r2SCAN+rVV10 predicts that BaPd2InSb (space group P4/nmm) has a CIELAB lightness of 80, a redness (a*) of 0.00, a CIELAB b* of 15 and a CIELAB chroma C* of 15.
r2SCAN gives Sc4RhZn2Ga (space group R-3m) a CIELAB lightness of 73, a redness (a*) of 2, a CIELAB b* of 4 and a CIELAB chroma C* of 4.
r2SCAN gives monoclinic Ag$_5$Al$_7$ (space group #6) a CIELAB lightness of 90, a redness (a*) of 0.00, a CIELAB b* of 0.00 and a CIELAB chroma C* of 0.00.
r2SCAN gives monoclinic Ca$_2$Pd$_3$Si$_2$ (space group #12) a CIELAB lightness of 74, a redness (a*) of 5, a CIELAB b* of 7 and a CIELAB chroma C* of 8.
r2SCAN+rVV10 gives monoclinic Y$_6$Sb$_2$PTe$_3$ (space group #12) a CIELAB lightness of 60, a redness (a*) of -2, a CIELAB b* of -5 and a CIELAB chroma C* of 5.
r2SCAN gives Ru (space group Fm-3m) a CIELAB lightness of 89, a redness (a*) of -1, a CIELAB b* of -2 and a CIELAB chroma C* of 2.
r2SCAN gives tetragonal LaMgMnSi$_2$ (space group #119) a CIELAB lightness of 74, a redness (a*) of 1, a CIELAB b* of 1 and a CIELAB chroma C* of 1.
r2SCAN predicts that ZrNi6Ga (space group P4/mmm) has a CIELAB lightness of 83, a redness (a*) of 1, a CIELAB b* of 6 and a CIELAB chroma C* of 6.
r2SCAN gives tetragonal Ba$_2$Mg$_3$AlGe$_4$ (space group #115) a CIELAB lightness of 73, a redness (a*) of 2, a CIELAB b* of -9 and a CIELAB chroma C* of 9.
r2SCAN gives orthorhombic ScCu (space group #63) a CIELAB lightness of 78, a redness (a*) of 4, a CIELAB b* of 13 and a CIELAB chroma C* of 13.
r2SCAN gives tetragonal Hf$_4$ZnGa$_{10}$Al (space group #99) a CIELAB lightness of 82, a redness (a*) of 0.00, a CIELAB b* of -1 and a CIELAB chroma C* of 1.
r2SCAN gives HfCuSiP (space group P4/nmm) a CIELAB lightness of 74, a redness (a*) of -3, a CIELAB b* of 2 and a CIELAB chroma C* of 4.